Task: estimate the r2SCAN meta-GGA result for GdBN2 in R-3c, No. 167.
Answer: m_n* parallel to the (001) plane 0.84 mₑ and electron effective mass along [001] 0.65 mₑ